First-principles data

| Formula | System | Method | Remark | Log10 of the uptake rate on Co(0001) over that on SiO2 (150 °C) | Log10 of the uptake rate on Co(0001) over that on SiO2 (250 °C) | Log10 of the uptake rate on Co(0001) over that on SiO2 (350 °C) |
|---|---|---|---|---|---|---|
| bare Co(0001) vs. a-SiO₂ (4.1 OH/nm²) | initial uptake of Co(CO)3(NO) with no inhibitor, partial pressure of the precursor: 10 Pa | transition-state theory on optB88-vdW//r2SCAN+rVV10 (no better than guessing on published processes) | r2SCAN+rVV10 missed its lab check on sticking probabilities; first steps on ideal surfaces, not a film's selectivity; one patch of a glass that a learned potential made; the slab has a lower form; this approach missed its lab check on selectivity; uptake on Co(0001) may be too high | 10.9 | 9.5 | 8.5 |